At the r2SCAN with semicore states level, a Zn atom (bonded to 5 O at 1.97 to 2.10 Å) in InGaZnO4 quenched into the amorphous state at 270 K ps⁻¹ (defect-free, melt-quenched sample 4) (remark: such values missed their lab check; a learned potential made the glass) shows a quadrupole coupling C_Q of ⁶⁷Zn of -6.6 MHz.